First-principles data

At the SevenNet-0 (machine-learned potential) level, Rb5TlC2O6F2 in #6 (remark: doubtful: the cell and its end members may not have kept one structure) shows an alloy formation enthalpy from the P63/m parent compounds Tl3CO3F and Rb3CO3F of -9.804 meV atom⁻¹.
At the DFT (PBEsol) level, Rb2TlCO3F in #11 (remark: doubtful: the cell and its end members may not have kept one structure) shows an alloy formation enthalpy from the P63/m parent compounds Tl3CO3F and Rb3CO3F of -16.00 meV atom⁻¹.